Calculated properties

According to optB88-vdW//rev-vdW-DF2, H abstraction from H$_2$O$_2$* forming OOH* and H* on Mo(110) functionalized with 2.3 acac per nm² (1.75 nm² cell, acac: acetylacetonate) (remark: the same calculation in rev-vdW-DF2 missed its lab check on clean surfaces' barriers; the layer has a lower arrangement that the search missed; only an estimate, as no saddle converged; a reactant or product has no intact minimum) has a transition-state energy relative to the gas-phase reactant of -0.33 eV.
According to optB88-vdW//rev-vdW-DF2, the reaction Ni(tmeda)Cl2* → Ni(tmeda)Cl* + Cl* on Ni/Si-terminated NiSi(111) precovered with 3.9 I per nm² (1.54 nm² cell, tmeda: tetramethylethylenediamine) (remark: the same calculation in rev-vdW-DF2 missed its lab check on clean surfaces' barriers; any barrier to entering the layer is left out) has a transition-state energy relative to the gas-phase reactant of -1.46 eV.